Task: estimate the HSE06 result for a (1 1 1)-oriented surface of cubic Cs2PoI6 in Fm-3m (13.5 Å thick film).
Answer: electron affinity χ 3.84 eV

Q: What does r2SCAN+D4 give for an isolated sheet of rhombohedral BiSbTe3 in R3m (2L) (remark: doubtful)?
A: The ionization potential (IP) is 5.00 eV.